Compound & Symmetry & Method & Hole mass (along a) [m_e] & Hole mass (along b) [m_e] & Hole mass (along c) [m_e] \\
\hline
NaY(CN2)2 & Pbcn & r²SCAN & 2.1 & 2.4 & 2.8 \\